First-principles data

| compound | space group | system | method | remark | result |
|---|---|---|---|---|---|
| gas-phase dissociation Hguan → CH3CHNHC(N(CH3)2)NCH(CH3)2 + CH3 | - | parent molecule: N,N'-diisopropyl-N'',N''-dimethylguanidine | PBE0-D3(BJ)//ωB97X-D3(BJ) | not checked against measurements | BDE at 0 K 3.33 eV |
| Nb | Im3̄m, no. 229 | freestanding (110) thin film (t = 2.35 nm), 10 monolayers, 300 K, transport along [11̄1̄] | PBEsol + non-self-consistent spin-orbit coupling on rescaled r2SCAN geometries | not checked against measurements | ballistic Landauer conductance per width 44.5 G₀/nm; Sharvin conductance per unit area 1.48 ×10¹⁵ S/m²; ballistic conductance per unit area relative to bulk 0.774; conductivity relative to bulk at the same constant relaxation time 0.636 |
| amorphous InGaZnO₄ with a low mass density of 5.53 g cm⁻³ | - | O atom (bonded to 2 In and 1 Ga; 2.76 Å from the defect) at an O vacancy holding two H (charge 0; as two H on metals; the missing O was bonded to 3 In and 1 Ga; nearest metals Ga at 1.9 Å, In at 2.3 Å, In at 2.4 Å, In at 2.8 Å and In at 3.6 Å) | LAK on r2SCAN geometries | such values missed their lab check; a learned potential made the glass; includes a lasting rearrangement of the glass; the sign means little, as η is near 1 | NQCC C_Q for ¹⁷O 3.93 MHz |
| reaction Ru(cyclo[C(CHCH3)CHCHCHCH])(dmpd)* → Ru(dmpd)* + cyclo[C(CHCH3)CHCHCHCH]* on Ru(10-11) | - | dmpd: 2,4-dimethylpentadienyl | harmonic transition-state theory on rev-vdW-DF2 | this method missed its lab check on barriers; close to its periodic image, so may depend on the cell's size; the barrier may be too low, as DFT didn't follow the whole path; the saddle is mainly another motion than the bond's breaking | lg(k_fwd/s⁻¹) at 200 °C 9.7; lg(k_fwd/s⁻¹) at 300 °C 10.2; lg(k_fwd/s⁻¹) at 400 °C 10.6 |
| wet-etch step in which H₃PO₄ and H₃O⁺ in water jointly break the Si-O bond of the SiO₂ cluster model SiF₃-OSiH₃ | - | 3 more waters included explicitly, 1 mol dm⁻³ etchant with its components already associated, proceeds associatively | r2SCAN-D4/SMD//B3LYP-D4 | this method missed its lab check; no saddle was found, so a constrained structure stands in for it | ΔG(TS3, Si–O cleavage) vs. separated reactants at 25 °C 45.0 kJ mol⁻¹ |
| disordered RuO2 layer on Ru(0001), with 3.8 OH per nm² (a model of ruthenium's native oxide) | - | reaction O-H* + SiMe2(NMe2)2 → O-SiMe2(NMe2)* + HNMe2 (SiMe2(NMe2)2 = bis(dimethylamino)dimethylsilane), 1.57 nm² cell, gas at 10 Pa | transition-state theory on r2SCAN+rVV10 | this method missed its lab check on sticking probabilities; a higher saddle may lie on the way; includes a change of the surface's moments; includes a rearrangement of the surface; its electronic state is in doubt; one patch of a glass that a learned potential made; with estimated vibrations | log10 of the net turnover frequency in s⁻¹ at 150 °C, neglecting competing reactions 4.3; log10 of the net turnover frequency in s⁻¹ at 250 °C, neglecting competing reactions 4.3; log10 of the net turnover frequency in s⁻¹ at 350 °C, neglecting competing reactions 4.2; log10 of the net turnover frequency in s⁻¹ at 450 °C, neglecting competing reactions 4.1 |
| reaction Cu(hfac)* → Cu* + hfac* on Al-terminated θ-CuAl2(001) | - | hfac: hexafluoroacetylacetonate | RPBE//rev-vdW-DF2 | this method puts whole depositions too far uphill; the surface itself rearranges | reaction energy for separately adsorbed reactants and products -0.18 eV |
| amorphous In-Ga oxide (In:Ga = 2:1) | - | O atom (bonded to 1 In and 2 Ga at 1.89 to 2.18 Å), defect-free, quenched sample 1 | HSE06 on r2SCAN geometries | such values missed their lab check; a learned potential made the glass | NQCC C_Q for ¹⁷O 6.01 MHz |
| an O vacancy near the interface of SiO2 on Si3N4 | - | 5.1 Å into the amorphous SiO2 from interface 1, at a site bonded to 2 Si | HSE06 hybrid DFT | one site in one model; a metastable level; includes a wider rearrangement of the stack; this method missed its lab check; includes rebonding | Franck–Condon (vertical) transition level from charge +1 to 0, above E_v of a-Si₃N₄ 4.10 eV; reorganisation energy released in charge state 0 after vertical charge transition from +1 3.11 eV; configuration-coordinate difference ΔQ between the +1 and 0 charge states 18.0 amu^½ Å |
| beta-Si₃N₄ | - | substitutional Ir impurity at the Si site (Ir_Si), total magnetic moment 0 μB for q = +1 and 1 μB for q = 0 | DD-r2SCAN | such values missed their lab check | luminescence band width at 0 K for capture of an electron by the defect with charge +1 0.53 eV; emission bandwidth at 0 K for hole capture by a center of charge 0 0.51 eV |
| cleavage of the MgI–NH₂ bond in gas-phase MgI(NH₂) | - | - | ωB97M-V//ωB97X-D3(BJ) | not checked against measurements | BDE at 0 K 3.58 eV |
| lone gold atom on a free-standing one-layer 1T-PtSe₂ membrane with two Se vacancies, one in each face and as near each other as possible | - | adsorption geometry, 46-atom sheet under periodic boundary conditions | HSE06+rVV10 on r2SCAN+rVV10 geometries | - | highest occupied eigenvalue aligned to the electrostatic vacuum potential on the atom's side -5.41 eV; absolute LUMO level on the vacuum scale, atom side -4.37 eV |
| BCl₃ on fluorinated bixbyite Y₂O₃(111) (3.1 bridging F/nm²) | - | adsorbed as the whole molecule, 0.52 per square nanometre | ωB97M-V//r2SCAN+rVV10 | not checked against measurements | adsorption energy (negative if bound) -3.14 eV |
| reaction Co(tmeda)Cl2* + Al* → Co(tmeda)Cl* + AlCl* on Al/Co-terminated CoAl(110) | - | tmeda: tetramethylethylenediamine | rev-vdW-DF2 | this method missed its lab check; the path may rise further; only an estimate, as no saddle converged; further bonds break past the saddle | activation barrier from reactants adsorbed at infinite separation 0.71 eV |
| hydroxylated α-Al₂O₃(0001) with 15.3 bridge-bonded OH per nm², in which 0.7 OH per nm² have been substituted by Cl | - | reaction OH(surface) + HCl(g) → Cl(surface) + H2O(g), 1.37 nm² surface cell | (RPA+rSE)@PBEsol//r2SCAN+rVV10 | not checked against measurements | mean reaction energy between zero coverage and this coverage 0.42 eV |
| In-Ga-Zn oxide (amorphous, 1:3:2 metal atomic ratio) | - | Zn atom (neighbours O at 1.97, 2.04, 2.08 and 2.16 Å; nearest metal Ga at 3.15 Å; 3.43 Å from the defect) at interstitial H (charge +1; as a hydroxyl; nearest metals Ga at 2.4 Å, In at 2.7 Å, In at 2.7 Å, Ga at 3.0 Å and Zn at 3.3 Å) | r2SCAN meta-GGA | such values missed their lab check; a learned potential made the glass | ⁶⁷Zn quadrupole coupling constant (C_Q) 34.3 MHz; EFG asymmetry parameter η 0.40 |
| otherwise H-covered InN(0001) | - | reaction NH2* + H* → NH* + H2(g) (elimination from an adsorbed fragment; the group's H leaves with the other site's H) at two neighbouring top atoms (In-NH2 and In-H), H on three top atoms in four, 1.30 nm² cell | r2SCAN+rVV10 | not checked against measurements; the surface rearranged as it relaxed | forward reaction barrier, E_a,fwd 1.78 eV; reverse activation energy from the adsorbed products 0.64 eV |
| hydrolysis of the Si–Ge bond in the SiGe cluster model Si(GeH₃)₃-GeH₃ by H2O in aqueous solution | - | pure water, 3 explicit water molecules added, direct reaction, no adduct formed | PBE0-D3(BJ)/SMD//B3LYP-D4 | this method missed its lab check | Gibbs free energy of the reactant complex relative to the separated reactants at 25 °C 19.0 kJ mol⁻¹; Gibbs energy with respect to the infinitely separated reactants of the intermediate with the bond cleaved and a new group attached to the centre at 25 °C 111.0 kJ mol⁻¹; TS2 free energy vs. free reactants (2 H transfers, 25 °C) 108.7 kJ mol⁻¹; Gibbs free energy of the product complex relative to the separated reactants at 25 °C 2.3 kJ mol⁻¹ |
| OH-terminated α-cristobalite SiO₂(101) bearing 4.9 single Si–OH groups per square nanometer | - | surface O atom (bonded to Si, and to Al of the adsorbate; 0.3 Å below the adsorbate-free surface's top heavy atom) beside the adsorbed product of the step O-AlMe(OiPr)* + O3 → O-Al(OiPr)(OOOMe)* (earlier: AlMe2(OiPr) monomer binds at O-H and loses Me as CH4), θ = 0.61 nm⁻² | HSE06 ΔSCF on r2SCAN+rVV10 geometries | its lab check passed, but had no case like this; the product may have lower forms | E_B(O 1s) (adsorbate-free surface E_vac = 0, calibrated to one experimental line) 537.11 eV; ΔE_B(O 1s) relative to the substrate line -0.84 eV |
| gaseous Pd(acac) | - | name: (acetylacetonato)palladium | ωB97M-V//ωB97X-D3(BJ) | spin-contaminated | cation energy change on optimisation from the neutral molecule's geometry -0.45 eV |
| polar orthorhombic Pca2₁ HfO₂ with an O vacancy at the 180° domain wall on (010) | - | same tetragonal distortion in both domains, no polar-layer offset, q = 0, defect at nonpolar parent coordinates (0.25, 0.25, 0.25), 4-coordinate O site, 53 Å² of DW per defect | PBEsol on r2SCAN+rVV10 geometries | not checked against measurements | energy of attraction between the defect and the domain wall (negative if they repel) -0.002 eV; defect energy offset between the two domains, magnitude 0.001 eV |
| adlayer of EtCp on Al/Ir-terminated IrAl(110) | - | surface cell area 1.02 nm² | optB88-vdW//rev-vdW-DF2 | not checked against measurements; a forced packing, past saturation | adsorbate formation energy averaged over the layer, 4.9 nm⁻², with chemical potentials set by CH₄(g) and H₂(g) 6.83 eV |
| substitutional W on the Ta site in amorphous Ta₄₀W₃₅Si₂₅ | - | mean value over the sites sampled | RPBE on r2SCAN geometries | not checked against measurements; a learned potential made the glass; only 2 sites gave a value; sites were chosen for an easy hop of the host's atom | solute–vacancy binding energy for an adjacent Ta vacancy (positive = attraction) -0.21 eV; vacancy exchange barrier with a neighboring Ta vacancy 0.96 eV; Q − Q_self for the vacancy hop, with Ta as the self-diffusing atom (barrier difference less binding) 0.33 eV |
| GaAl₇N₈ | Cm, no. 8 | substitutional W impurity at the Ga site (W_Ga), alloy with an ordered atomic arrangement | DD-RSH-CAM | - | luminescence band width at room temperature for capture of an electron by the defect with charge +2 0.68 eV |